First-principles data

With r²SCAN, we obtain for Co2Ni8Zn(100) [No. 12] (film 12.2 angstroms in thickness) a γ_surf of 2.79 J/m².

Calculations on Nb3Ru4Al(110) [No. 123] (film 10.8 angstroms in thickness) with GGA-PBEsol yield a density of electronic states g(E) within roughly 0.2 eV on either side of the Fermi level of 0.747 states/eV per atom.